Calculated properties

With r2SCAN+rVV10, we obtain for orthorhombic Cr3C2(001) grown on antifluorite Rh2P(100) a separation work of 5.33 J/m2, a minimum interfacial distance of 2.18 angstrom and a work function difference (film minus the substrate) of 0.08 eV. With r2SCAN+rVV10 with HSE06 band edges, we obtain for the monoclinic ZrO2(11-1)/monoclinic Ba3As14(001) heterojunction a ΔE_v (film relative to the substrate) of -1.93 eV and a ΔE_c (film relative to the substrate) of 1.52 eV. With r2SCAN+rVV10, we obtain for Ru(0001) bonded to TiC(001) an ideal work of separation (W_sep) of 3.82 J/m2, a metal–substrate work of adhesion W_a (not exceeding 2σ_metal) of 3.82 J/m2, a contact angle θ of 80 ° and an equilibrium interface separation d_eq of 1.53 angstrom. Calculations on tetragonal YSi2(103) grown on monoclinic ScAl3N4(010) [wurtzite (11-20)] with r2SCAN+rVV10 yield a minimum interfacial distance of 1.79 angstrom and an interfacial dipole shift of 1.57 eV. Calculations on the interface of BaZr0.5Sn0.5O3 with BaSnO3, (001) orientation, at the in-plane lattice constant of LaInO3 with a dielectric-dependent hybrid+SOC yield a ΔE_v (first layer relative to the second layer) of -0.024 eV, a calculated E_g(first layer) of 6.595 eV and a calculated E_g(second layer) of 3.041 eV. Calculations on I4/mcm CuAl2(101) on Pm-3m Ca3BiN(100) with r2SCAN+rVV10 (remark: this method failed a lab check: work of separation) yield a separation work of 1.58 J/m2. Calculations on W(110)/single-layer SnSe2 with r2SCAN+rVV10 with HSE06 band edges (remark: the sheet didn't stay whole; this method failed a lab check: a barrier's change between two contacts, against spectra) yield a Schottky barrier Φ_n of 0.413 eV and a Schottky barrier Φ_p of 1.022 eV. Calculations on amorphous Al2Si2O7 on monolayer MoSe2 with dielectric-dependent PBE0 (remark: a learned potential made the glass; this method failed its lab check) yield a calculated E_g,ins of 8.554 eV. Calculations on R-3c RhF3(10-14) on P21/c La2SiO5(10-1) with r2SCAN+rVV10 yield a separation work of 2.22 J/m2, a minimum interfacial distance of 2.01 angstrom and an interfacial dipole shift of 2.16 eV. With r2SCAN+rVV10 with HSE06 band edges, we obtain for the monoclinic HfSe3(101)/orthorhombic Sb2Se3(100) heterojunction a ΔE_v (film relative to the substrate) of 0.20 eV and a ΔE_c (film relative to the substrate) of -0.32 eV. Calculations on the β-W(100)/cubic AlP(110) interface with r2SCAN+rVV10 with HSE06 band edges (remark: this method failed a lab check: a barrier's change between two metals on one substrate) yield a Schottky barrier Φ_n of 0.66 eV and a Schottky barrier Φ_p of 1.61 eV. With r2SCAN+rVV10, we obtain for I-42d CdSiAs2(101) on Pbcn Rh2S3(100) a separation work of 0.68 J/m2, a minimum interfacial distance of 2.44 angstrom and an interfacial dipole shift of -0.31 eV. With r2SCAN, we obtain for Si(110)/MoSi2(001) heterointerface with In atoms occupying Si sites (1.59×10¹⁴ cm⁻²) (remark: an idealized interface; this method failed its lab check) a change in n-type Schottky barrier height (doped − undoped) of 0.02 eV. With r2SCAN+rVV10, we obtain for I-42d AgInSe2(101) on I-42d AgAlTe2(101), fit 2 a separation work of 0.97 J/m2, a minimum distance across the interface of 2.40 angstrom and a potential step due to the interface dipole of 0.00 eV. With r2SCAN+rVV10, we obtain for bilayer PbAs2Te4 an interfacial normal stiffness of 28.6 GPa/nm, a shear-mode force constant per unit area of 15.5 GPa/nm and a vertical separation Δz from the lower layer's top atom to the upper layer's bottom atom of 2.990 angstrom. Calculations on Ge(001)/NiGe(010) heterointerface with Al atoms occupying Ge sites (1.55×10¹⁴ cm⁻²) with HSE06 (remark: a lone dopant may differ; an idealized interface; the same calculation in r2SCAN failed its lab check) yield a segregation energy relative to bulk germanium of -1.28 eV, an interface segregation energy with respect to a bulk-like site in NiGe of -0.23 eV and a dopant energy difference (NiGe interior minus Ge interior) of -1.05 eV. With r2SCAN+rVV10 with HSE06 band edges, we obtain for the orthorhombic IrSi(010)/tetragonal ZnSiAs2(101) interface (remark: this method failed a lab check: a barrier's change between two metals on one substrate) a Schottky barrier Φ_n of 1.17 eV and a Schottky barrier Φ_p of 0.53 eV. Calculations on orthorhombic Cu2GeTe3(010) grown on orthorhombic Sb2Se3(100) with r2SCAN+rVV10 yield a minimum interfacial distance of 2.51 angstrom and an interfacial dipole shift of 0.13 eV. Calculations on the cubic Nb3Ge(110)/C-type Gd2O3(110) interface with r2SCAN+rVV10 with HSE06 band edges (remark: this method failed a lab check: a barrier's change between two metals on one substrate; 4f levels left out) yield a Schottky barrier Φ_n of 1.28 eV and a Schottky barrier Φ_p of 4.11 eV. With r2SCAN, we obtain for a-ZrO2 with a largely disordered CaCr overlayer, interfacial oxygen 2 nm⁻² (remark: a learned potential made the glass) an electrode work function (WF) after interface cleavage of 2.993 eV and an unrelaxed work of separation of 3.710 J/m2. Calculations on the cubic CeO2(110)/tetragonal Ga2AsP(100) [zincblende (110)] heterojunction with r2SCAN+rVV10 with HSE06 band edges yield a ΔE_v (film relative to the substrate) of -2.62 eV and a ΔE_c (film relative to the substrate) of -0.90 eV. Calculations on WSi2(110)/single-layer MoSi2N4 with r2SCAN+rVV10 yield an unrelaxed work of separation W_sep of 0.392 J/m2, an interfacial separation d_int of 3.509 angstrom, a contact work function of 4.335 eV and a change in E_vac after adding the 2D layer of -0.437 eV. Calculations on monoclinic CuAl(001) grown on loellingite FeAs2(101) with r2SCAN+rVV10 (remark: this method failed a lab check: work of separation) yield a separation work of 2.24 J/m2. Calculations on the hexagonal La10Si8O3(10-10)/anti-Ruddlesden-Popper Ca4P2O(001) interface with r2SCAN+rVV10 with HSE06 band edges (remark: this method failed a lab check: a barrier's change between two metals on one substrate) yield a Schottky barrier Φ_n of 0.54 eV and a Schottky barrier Φ_p of 1.50 eV. Calculations on Im-3m Ta(110) on I-42d ZnSnP2(110) with r2SCAN+rVV10 yield a minimum interfacial distance of 2.41 angstrom and an interfacial dipole shift of 0.06 eV. Calculations on TiTe2/single-layer GeS with r2SCAN+rVV10 yield an unrelaxed work of separation W_sep of 0.312 J/m2, an interfacial separation d_int of 3.321 angstrom, a contact work function of 5.021 eV and a change in E_vac after adding the 2D layer of -0.048 eV. Calculations on the AlGaN2(0001)/TiPt8 interface with r2SCAN with HSE06 band edges (remark: this method failed its lab check) yield a Schottky barrier Φ_n of 2.54 eV and a Schottky barrier Φ_p of 1.64 eV. With r2SCAN+rVV10, we obtain for I4/mmm NbPd3(112) on F-43m BN(110) a minimum interfacial distance of 2.13 angstrom and an interfacial dipole shift of -0.22 eV. With r2SCAN+rVV10, we obtain for the SiC(110) [F-43m]/cubic GaN(110) heterojunction (remark: this method missed its lab check) a ΔE_c (film relative to the substrate) of 0.10 eV. In experiments on the interface of SiC with GaN, the conduction band offset is 0.62 eV (in size, on 6H-SiC, type-II). Calculations on ScAg on 4H-SiC(0001) with r2SCAN yield an energy per unit interface area of 0.97 J/m2. With r2SCAN+rVV10 with HSE06 band edges, we obtain for Fdd2 PdF4(110) on I4/mcm TlInSe2(110) a ΔE_v (film relative to the substrate) of -2.18 eV. Calculations on Cd(0001) bonded to MoSi2(001) with r2SCAN+rVV10 yield an ideal work of separation (W_sep) of 1.48 J/m2, a metal–substrate work of adhesion W_a (not exceeding 2σ_metal) of 0.92 J/m2, a contact angle θ of 0 ° and an equilibrium interface separation d_eq of 2.56 angstrom.